PuAgO3 (space group Pnma) by r2SCAN => magnetic polarization J 0.50 T
CeBa2RbBr8 (space group P2/m) by r2SCAN+U => magnetic polarization J 0.023 T
CeTl3Sb2Se6 (space group C2/m) by r2SCAN+rVV10 => magnetic polarization J 0.033 T
IrSrCl6 (space group C2/m) by r2SCAN+rVV10 => magnetic polarization J 0.059 T, degree of spin polarisation at the Fermi energy -100 %
Al4Ni15V (space group P4/mmm) by r2SCAN => magnetic polarization J 0.14 T, degree of spin polarisation at the Fermi energy -64 %
Cr3Mn2LiO8 (space group R3m) by r2SCAN+U => magnetic polarization J 0.56 T
PdCr2C (space group R3m) by r2SCAN => magnetic polarization J 0.037 T, degree of spin polarisation at the Fermi energy 3 %
Ni12Ce2As7 (space group P-6) by r2SCAN => magnetic polarization J 0.073 T, degree of spin polarisation at the Fermi energy 15 %
UCs2Br5Cl (space group I4mm) by r2SCAN+U => magnetic polarization J 0.067 T
Ti2InBa3O9 (space group P-3m1) by r2SCAN => magnetic polarization J 0.057 T, degree of spin polarisation at the Fermi energy -98 %
Al2CoY6 (space group Imm2) by r2SCAN => magnetic polarization J 0.15 T, degree of spin polarisation at the Fermi energy 93 %
CoCs2Br4Cl2 (space group Immm) by r2SCAN+U+rVV10 => magnetic polarization J 0.050 T, degree of spin polarisation at the Fermi energy 47 %
Sc11Ir4In9 (space group Cmmm) by r2SCAN => magnetic polarization J 0.017 T, degree of spin polarisation at the Fermi energy 0.0 %
Mo4PuNa4O16 (space group I4_1/a) by r2SCAN+U => magnetic polarization J 0.12 T
Pd8Ni2Fe (space group C2/m) by r2SCAN => magnetic polarization J 0.60 T, degree of spin polarisation at the Fermi energy -73 %
RuFe2Ta (space group P4mm) by r2SCAN => magnetic polarization J 1.04 T, degree of spin polarisation at the Fermi energy 0.0 %